Q: What does rev-vdW-DF2 give for the elementary step Si(CH3)2(CHCH2)* → Si(CH3)2* + CH2CH* over Al/Cu-terminated CuAl2(101) (θ phase)?
A: The transition-state C–Si bond length for the bond being broken is 2.79 angstrom, the magnitude of the imaginary vibrational wavenumber at the saddle point, slab kept rigid is 49 cm^-1, the Q_ads^TS (Bader, net) is -0.60 e and the ZPE correction to the forward barrier is -0.02 eV.